1. NbPtAu (Cmcm): r²SCAN unscreened Drude ħω_p 4.84 eV, minimum unscreened plasma energy over polarizations 2.64 eV, lowest plasmon excitation energy 12.44 eV, solar absorptance of an opaque sample 42 %, T_lum (film thickness 10 nm) 21 %, width of the energy range where the principal components of Re ε differ in sign 0.00 eV